{"formula": "Y₅P₄S", "case": "(100)-oriented slab, film thickness ~9 Å, {310}-oriented with respect to the parent cubic axes", "xc": "HSE03", "work function [eV]": 3.37}